HfO₂/SiO₂ on (001) Si₀.₇₅Ge₀.₂₅ coherently strained to silicon, O atom (bonded to 1 Si at 1.60 Å and 1 Hf at 1.93 Å with an angle of 130°; 2.8 Å from the defect's centre; 2.4 Å into the amorphous SiO2 from the SiO2/HfO2 interface nearest the channel's lower face) at interstitial H (charge -1; 2.0 Å into the amorphous SiO2 from the Si0.75Ge0.25/SiO2 interface at the channel's lower face) in a stack
functional: HSE06
remark: one small model of the interface; the alloy is an ordered stand-in; atoms move off their sites
intrinsic-atomic-orbital (IAO) charge of O (ground state): -0.81 e

HfO₂/SiO₂ gate stack on Si(001), O atom (bonded to 2 Si at 1.61 to 1.65 Å with an angle of 135°; 2.6 Å from the defect's centre; 0.6 Å into the Si from the Si/SiO2 interface at the channel's upper face) at interstitial O (charge 0; 1.4 Å into the amorphous SiO2 from the Si/SiO2 interface at the channel's upper face) in a stack
functional: HSE06
remark: one small model of the interface; atoms move off their sites
intrinsic-atomic-orbital (IAO) charge of O (ground state): -0.90 e

amorphous SiO₂ with an orthorhombic Hf₀.₅Zr₀.₅O₂(100) overlayer, O atom (bonded to 1 Si at 1.65 Å, 1 Hf at 2.08 Å and 1 Zr at 2.31 Å; 3.2 Å from the defect's centre; 0.9 Å into the orthorhombic Hf0.5Zr0.5O2 from the interface) at an O vacancy (charge +2; 1.9 Å into the amorphous SiO2 from the interface) in a stack
functional: HSE06
remark: one small model of the interface; the alloy is an ordered stand-in; includes a wider rearrangement of the stack; atoms move off their sites; the defect has rebonded away from its first site
intrinsic-atomic-orbital (IAO) charge of O (ground state): -0.87 e